First-principles data

InGaTe (I41md), (001) surface by DFT-r2SCAN -> E_surf 0.42 J/m2
carbon oxysulfide (R3m) by r2SCAN+rVV10 -> formation energy from the elements -0.53 eV atom⁻¹
Ta2Nb (P-3m1), (11-20) surface by DFT-r2SCAN -> E_surf 2.46 J/m2
MoLuO3 (Pnma) by r2SCAN+U -> formation energy from the elements -2.92 eV atom⁻¹
Cu5Si2 (Cmcm) by DFT-r2SCAN -> formation energy from the elements 0.04 eV atom⁻¹
RuKP (P4/nmm) by DFT-r2SCAN -> volume per atom 28.1 Å³ per atom
magnesium scandium sulfide (Fd-3m) by DFT-r2SCAN -> volumetric mass density 2.66 g/cm3, energy above the lowest-energy combination of other phases -15 meV per atom, cohesive energy 5.13 eV atom⁻¹
Al4Si (110) surface (I4/m) by DFT-r2SCAN -> E_surf 0.87 J/m2
V2Yb2O7 (Fd-3m) by DFT-r2SCAN -> volumetric mass density 7.60 g/cm3, energy above the lowest-energy combination of other phases 36 meV per atom, cohesive energy 6.09 eV atom⁻¹
MoYB4 (Pbam) by r2SCAN+rVV10 -> bulk elastic modulus 224 GPa
Ir4Si5 (P2_1/m) by r2SCAN+rVV10 -> volumetric mass density 11.66 g/cm3, energy above the lowest-energy combination of other phases -3 meV per atom, cohesive energy 6.76 eV atom⁻¹, DOS at EF 0.14 per eV per atom
La2Mo2O9 (P1) by DFT-HSE06 -> theoretical smallest direct band-gap energy Eg,dir 4.16 eV
rubidium thioarsenate (Pnma) by DFT-r2SCAN -> theoretical energy gap 2.55 eV
C5H4O2N4 (P-1) by r2SCAN+rVV10 -> net spin moment 0.00 μB/atom
ZrIn2Se3 (P2_1/m) by DFT-HSE06 -> theoretical smallest direct band-gap energy Eg,dir 0.49 eV
In2GeTe (I-42d), neutral Ge vacancy, Ge-rich by DFT-r2SCAN -> formation enthalpy 1.77 eV
In3Pt12Ti (110) surface (Im-3m) by DFT-r2SCAN -> work function φ 4.68 eV
ZnBi4O9 (11-1) surface (P2/c) by DFT-r2SCAN -> E_surf 0.48 J/m2
GaBi7Ge8Te20 (P3m1) by r2SCAN+D4 -> net spin moment 0.00 μB/atom
Al2Co3Fe (P-3m1) by DFT-r2SCAN -> bulk elastic modulus 192 GPa
MnCd8Hg3Te12 (P1), element: Mn by a learned potential, harmonic, on a structure that the potential relaxed and DFT didn't -> minimum optical mode frequency at Γ from a machine-learning force field (MLFF, imaginary modes negative) 24 cm-1, maximum phonon frequency at Γ from a machine-learned interatomic potential (no NAC) 190 cm-1, minimum phonon frequency over cell-doubling q-points with a machine-learned interatomic potential (negative values denote imaginary frequencies) 20 cm-1, wavenumber of the largest imaginary mode from a machine-learned force field (written as negative, 0 if absent) 0 cm-1, MLIP maximum phonon frequency 194 cm-1, first moment of the normalised phonon DOS from a machine-learned potential 102 cm-1
Ti5C4O (R-3m) by DFT-r2SCAN -> bulk elastic modulus 248 GPa
NiTi4C2 (Cmcm) by DFT-r2SCAN -> volumetric mass density 5.26 g/cm3, energy above the lowest-energy combination of other phases 39 meV per atom, cohesive energy 6.24 eV atom⁻¹, DOS at EF 0.48 per eV per atom
antifluorite magnesium methanide, Ag interstitial defect by the study of a defect (r2SCAN, against HSE06's band edges) -> energy of formation of the defect with the Fermi energy at the gap centre, in the growth limit that favours it 3.98 eV, interstitial formation energy at mid-gap (elemental reference) 3.43 eV